formula, system, method, remark, ¹⁷O C_Q [MHz]
amorphous In-Ga-Zn-O (In:Ga:Zn = 3:1:2), "O atom (bonded to 3 In; 3.19 Å from the defect) at interstitial H (charge -1; as H on metal; nearest metals Ga at 1.7 Å, In at 1.9 Å, Zn at 2.2 Å, Ga at 3.0 Å and In at 3.4 Å)", HSE06 on r2SCAN geometries, such values missed their lab check; a learned potential made the glass; the structure isn't a minimum in HSE06; usually not the lowest form at this charge, 5.99